HSE06 gives SiGeO₄ [C2] (remark: doubtful: it includes the strain energy of another functional's geometry) a mixing energy relative to SiO₂ and GeO₂ in the Ibam structure of 6.642 meV atom⁻¹.
PBEsol gives Si2GeO6 [Ima2] (remark: doubtful: the cell and its end members may not have kept one structure) a mixing energy relative to SiO₂ and GeO₂ in the Ibam structure of 2.850 meV atom⁻¹.